Simulation summary

* Si2N2O [Cmc21], F on O's site next to a vacancy of N, charge +1, spin 1/2, about C1 symmetry, nucleus: Si with 1 O at 1.60 Å and 2 N at 1.70 to 1.73 Å, 3.2 Å from the atom with the most spin: r²SCAN on HSE06 geometries (remark: this charge is never the stable one; the isotropic part lacks core polarization) ²⁹Si isotropic hyperfine coupling constant -367 MHz, axial spin-dipolar term b of the ²⁹Si A-tensor (A∥ = a_iso + 2b) -28.3 MHz
* Si, C_i-Zn_Si, charge -1, spin 1/2, about C2v symmetry, nucleus: Si with 1 C at 1.80 Å and 3 Si at 2.33 to 2.46 Å, 1.8 Å from the atom with the most spin, mean of 2 alike: DFT-HSE06 (remark: a lower, rearranged state exists; the isotropic part lacks core polarization) ²⁹Si isotropic hyperfine coupling constant 32.8 MHz, axial spin-dipolar term b of the ²⁹Si A-tensor (A∥ = a_iso + 2b) -0.64 MHz